First-principles data

* amorphous SiO2 with 4.1 OH per nm², reaction O-H* + O-La(OH)2* → (O)2La(OH)* + H2O (condensation; following O-H* + LaCp3 → O-La(C5H5)2* + CpH and then O-La(C5H5)2* + H2O → O-La(C5H5)(OH)* + CpH and then O-La(C5H5)(OH)* + H2O → O-La(OH)2* + CpH; the grafted La is bonded to two O and three OH of the surface), 1.45 nm² cell: HSE06-D3(BJ)//r2SCAN+rVV10 with a ωB97M-V cluster correction (remark: not checked against measurements; one patch of a glass that a learned potential made; other bonds change too) desorption energy of the gaseous product 0.94 eV
* Si(110) with a monolayer of H (one on each outermost Si atom), etch step (*Si)(*SiH)2Si• + Br2(g) → (*Si)(*SiH)2SiBr + Br(g) (the dangling bond taking Br from Br2), 1.25 nm² surface cell: HSE06-D3(BJ)//r2SCAN+rVV10 with a CCSD(T) cluster correction (remark: not checked against measurements) desorption energy of the gaseous product 0.27 eV